Calculated properties

Within LAK, Ti2MoSi (No. 131) (remark: doubtful: it includes the strain energy of another functional's geometry) is found to have an enthalpy of formation of -0.36 eV per atom. Ge4Sn3C (No. 6) was studied in r2SCAN, where its enthalpy of formation equals 0.34 eV per atom. Sn3S3Se2Te (No. 156) was studied in rVV10, where its enthalpy of formation equals -0.14 eV per atom. Hg2Be3S4Se (No. 160) was studied in r2SCAN, where its enthalpy of formation equals -0.64 eV per atom.